Simulation summary

Compound	Symmetry	Case	Method	Remark	Net moment [μB/atom]
V3GaO8	Cm	spins alternating (010) planes	GAM	-	0.0
monoclinic MoPt2Se6	No. 12	-	mTASK	-	0.2
triclinic GaVSe4	No. 1	-	DFT-PBEsol	-	0.0
monoclinic Mg2MnCl6	No. 12	alternating spin-up and spin-down (001) planes	r2SCAN+rVV10	-	0.0
tetragonal Zr4Co3NiSi4	No. 121	under biaxial strain of +1.5% in the (001) plane	SCAN+rVV10	-	0.2
tetragonal Sr3TiFe2O9	No. 123	+1.6% uniaxial deformation along [110]	hybrid DFT (HSE06)	-	0.5
tetragonal Mn2FeAl3	No. 123	under biaxial strain of -1% in the (001) plane	SOGGA	-	0.0
tetragonal ScNbMnFe	No. 131	under biaxial strain of +3% in the (001) plane	LDA (VWN)	-	0.1
tetragonal PtPd3Co4	No. 139	-	vdW-DF-cx	-	1.1
trigonal RuAl4Ni5	No. 156	-	DFT-PBEsol	-	0.2
triclinic C14H22CuN4	No. 2	external pressure of 1 GPa	optB88-vdW+U	-	0.0
hexagonal GdHgGa	No. 194	+2% uniaxial deformation along [1-100]	DFT-PBEsol	-	2.5
monoclinic C14H24CoN2O15As4	No. 15	in the C14H24CoN2O15P4 lattice	r2SCAN+rVV10	-	0.1
orthorhombic Fe4Co2PtNi3	No. 38	external pressure of 9 GPa	DFT (r2SCAN)	-	1.7
FeIr3	P63/mmc	-	HISS	not the ground state	1.0
tetragonal Ni7Ga	No. 139	-	BLYP	-	0.3